DFT results

In experiments on SiO2 (quartz, P3121), the band gap is 9.0 eV (approximate). At the TM level, SiO2 [P1] shows a computed band gap of 5.80 eV.
According to r2SCAN+rVV10, TaNb₂Se₆H₃ [Cc] has a computed band gap of 1.69 eV.
According to HSE06, RhPd₃ [Pmmn] has a computed band gap of 0.00 eV.
At the HSE06 level, Ba₃Cu [Cmmm] shows a computed band gap of 0.00 eV.
At the HSE12s+SOC level, Mg₃Pd₄Hg₂ [P3̄m1] shows a computed band gap of 0.00 eV.
According to MS2, Sn₂VSSe₅ [P3m1] has a computed band gap of 0.00 eV.
At the revTPSS level, Ag₄Al₃ [I4mm] shows a computed band gap of 0.00 eV.
At the HSE06+D3(BJ) level, C₈H₆N₂O₂S₄ [P1̄] shows a computed band gap of 1.93 eV.